Q: What does LDA give for GaAlAs2 in P3m1?
A: The lowest zone-center optical phonon frequency (negative if imaginary) is 63.77 cm⁻¹.

Task: estimate the rev-vdW-DF2 result for Ge2 Sc2 Te5 in P-3m1.
Answer: electron effective mass 0.50 m_e

Q: What does PBE+U give for Ag4 Fe1 O16 V7 in Pm?
A: The unit-cell parameter a is 9.366 Å, the lattice parameter b is 3.049 Å, the lattice parameter c is 10.91 Å and the β angle of the conventional unit cell is 90.10 degrees.

Task: estimate the PET-MAD-S 1.6 (machine-learned potential) result for tin triphosphide in R-3m (at 2 GPa) (remark: without LO-TO splitting).
Answer: maximum zone-center phonon frequency (no LO-TO splitting) 392 cm⁻¹